BeLiAgGeS₄ (space group I-4)
functional: hybrid DFT (HSE06)
volume per atom: 19.0 Å³ per atom

CsCaBr₃ (space group P4/mbm)
functional: DFT (r2SCAN)
density: 3.703 g/cc
mean nearest-neighbour distance: 3.048 angstrom
a: 8.021 angstrom
length of lattice vector c: 5.753 angstrom
average distance from Br to its 2 nearest neighbors: 2.867 angstrom
expt.: CsCaBr3 (Pm-3m): density 3.72 g/cm³ (Eu2+-doped)

VRu2Zn (space group P4/mmm), -1.5% uniaxial strain along [110], other dimensions held
functional: HSE03
theoretical energy gap: 0.00 eV

RhPtAs (space group F-43m)
functional: DFT-PBEsol
ΔEf: -0.29 eV/atom

Ca2CuZn3 (space group R-3m)
functional: vdW-DF-C09
electronic density of states near the Fermi level (within about 0.2 eV): 0.531 states/eV per atom

MoAu5 (space group P2/m)
functional: DFT-PBEsol
volume per atom: 16.8 Å³ per atom

LuIr (space group P6₃/mmc)
functional: HSE12s
theoretical energy gap: 0.00 eV

IrGe₂ (space group Pnnm)
functional: GAM
theoretical energy gap: 0.00 eV

CdZn₃Te₄ (space group P-43m)
functional: rev-vdW-DF2
volume per atom: 31.2 Å³ per atom

Li₁₂Bi₃Sb (space group Pm-3m)
functional: HSE06@PBE
theoretical energy gap: 0.83 eV

Ba₄LiZn₃Ge₄ (space group I-42m)
functional: DFT (r2SCAN)
volume per atom: 26.7 Å³ per atom

In4AlSb3P2 (space group Cm), +1% biaxial strain in the (001) plane
functional: r2SCAN+D4
energy relative to the unstrained structure: 1.540 meV per atom
average in-plane stress (tensile positive): 0.826 GPa

Ta4Ru3 (space group P6/mmm)
functional: DFT-PBEsol
min. optical phonon freq. at Γ (imag. as negative): 72.41 cm⁻¹

In5As4Sb (space group I-4m2)
functional: GFN1-xTB (tight binding)
volume per atom: 29.4 Å³ per atom

Hf2ZrTiN4 (space group Pmmm)
functional: hybrid DFT (HSE06)
ΔEf: -1.77 eV/atom

CsYTeSe (space group R3m)
functional: evGW0@PBEsol
theoretical minimum direct energy gap: 3.005 eV

Ni₂CuIn (space group Pmmm)
functional: MS-B86bl
volume per atom: 13.0 Å³ per atom

Y2Zn6Ga (space group P-3m1)
functional: PET-MAD-S 1.6 (machine-learned potential)
isotropic shear modulus μ (Hill approximation): 25.62 GPa
Young's modulus E in the Hill approximation: 68.78 GPa
elastic stiffness coefficient c11: 101.9 GPa
elastic stiffness coefficient c12: 53.60 GPa
elastic stiffness coefficient c13: 58.12 GPa
elastic stiffness coefficient c33: 112.4 GPa

PdAgO₂ (space group Pmmm), (001) biaxial strain, ε = -1%
functional: DFT (r2SCAN)
remark: without LO-TO splitting
ω_max(Γ): 544 cm⁻¹

Rh2ZnIn (space group P4/mmm), -2% biaxial strain in the (110) plane
functional: HISS
electronic density of states near the Fermi level (within about 0.2 eV): 0.233 states/eV per atom
average electron speed at the Fermi level: 8.566 10⁵ m/s
energy relative to the unstrained structure: 14.26 meV per atom
average in-plane stress (tensile positive): -8.152 GPa

CaAg₂Ge (space group R-3m)
functional: DFT-PBEsol
electronic density of states near the Fermi level (within about 0.2 eV): 0.286 states/eV per atom
average electron speed at the Fermi level: 7.235 10⁵ m/s
isotropic shear modulus μ (Hill approximation): 19.48 GPa
Young's modulus E in the Hill approximation: 50.75 GPa
elastic stiffness coefficient c11: 121.1 GPa
elastic stiffness coefficient c12: 50.73 GPa

delafossite YCuO₂ (space group R-3m), under +1.5% shear between [11-20] and [1-100]
functional: DFT-PBEsol
remark: doubtful: differences from other cells or methods may come from unequal k-meshes, smearings or other settings
mean κ_lat (T = 300 K): 16.56 W/m-K
phonon thermal conductivity perpendicular to the c-axis at 300 K: 15.31 W/m-K
c-axis lattice thermal conductivity at 300 K: 19.06 W/m-K
isotopically pure lattice thermal conductivity κ_pure at 300 K, averaged over x, y and z: 16.79 W/m-K

MgZn₅S₂Se₄ (space group Cm)
functional: DFT-PBEsol
bulk modulus K: 65 GPa

NiS (space group R-3m)
functional: BEEF-vdW
min. optical phonon freq. at Γ (imag. as negative): 133.1 cm⁻¹